Simulation summary

Compound & Space group & Case & Method & Remark & Result \\
\hline
post-aragonite CCaO$_{3}$ & - & - & r2SCAN+rVV10 & - & direction-averaged hole mass m$_{h}$ (harmonic mean) 1.426 m_e \\
H$_{4}$Si & #217 & under 1 GPa pressure & rVV10 & - & direction-averaged hole mass m$_{h}$ (harmonic mean) 1.020 m_e \\
AlKO$_{4}$Si & #82 & (001) in-plane biaxial strain of -1.5% & optB88-vdW & - & direction-averaged hole mass m$_{h}$ (harmonic mean) 2.411 m_e \\
In$_{2}$N$_{6}$Sc$_{3}$Y & #38 & (001) in-plane biaxial strain of -1.2% & AM05 & doubtful & direction-averaged hole mass m$_{h}$ (harmonic mean) 0.695 m_e \\
C$_{9}$H$_{10}$P$_{2}$ & #4 & - & DFT-LDA & - & direction-averaged hole mass m$_{h}$ (harmonic mean) 6.658 m_e \\
AlB4N5 & Imm2 & - & BEEF-vdW & doubtful & direction-averaged hole mass m$_{h}$ (harmonic mean) 0.810 m_e \\
Cd$_{2}$CsNa$_{2}$O$_{4}$Rb & #5 & (001) in-plane biaxial strain of -2.4% & r2SCAN meta-GGA & - & direction-averaged hole mass m$_{h}$ (harmonic mean) 1.524 m_e; total energy per atom referenced to zero strain 5.449 meV per atom; mean in-plane stress σ$_{∥}$ (positive = tensile) -1.960 GPa \\
Ca2MnO3 & Immm & +3.6% uniaxial strain along [010] & r2SCAN+rVV10 & doubtful & direction-averaged hole mass m$_{h}$ (harmonic mean) 4.982 m_e \\
HgMg2Zn2SeTe4 & Cm & +2% biaxial strain in the (010) plane & r2SCAN meta-GGA & - & direction-averaged hole mass m$_{h}$ (harmonic mean) 0.238 m_e; total energy per atom referenced to zero strain 5.903 meV per atom; mean in-plane stress σ$_{∥}$ (positive = tensile) 1.564 GPa \\
AuClS$_{2}$ & #20 & uniaxial strain ε = +0.5% along [100] & r2SCAN meta-GGA & - & direction-averaged hole mass m$_{h}$ (harmonic mean) 1.458 m_e \\
Cd3Zn2Se3Te2 & Cm & -2.25% uniaxial strain along [100], other dimensions held & vdW-DF-cx & - & direction-averaged hole mass m$_{h}$ (harmonic mean) 0.430 m_e \\
Ag$_{3}$NbSe$_{2}$Te$_{2}$ & #42 & constrained to the K$_{3}$NbSe$_{2}$Te$_{2}$ lattice & TM & - & direction-averaged hole mass m$_{h}$ (harmonic mean) 0.761 m_e \\
AsCs$_{2}$H$_{4}$O$_{8}$P & #5 & - & r2SCAN meta-GGA & doubtful & direction-averaged hole mass m$_{h}$ (harmonic mean) 5.770 m_e \\
Cl$_{6}$Ge$_{2}$Pb & #12 & uniaxial strain ε = -3% along [100] & LMBJ & - & direction-averaged hole mass m$_{h}$ (harmonic mean) 3.402 m_e \\
As$_{2}$O$_{8}$PbTi & #12 & (010) in-plane biaxial strain of +4.5% & MGGAC & doubtful & direction-averaged hole mass m$_{h}$ (harmonic mean) 2.307 m_e \\
AsB$_{2}$P & #160 & (10$\bar{1}$0) in-plane biaxial strain of +1.2% & DFT (PBEsol) & - & direction-averaged hole mass m$_{h}$ (harmonic mean) 0.256 m_e; total energy per atom referenced to zero strain 4.242 meV per atom; mean in-plane stress σ$_{∥}$ (positive = tensile) 4.507 GPa \\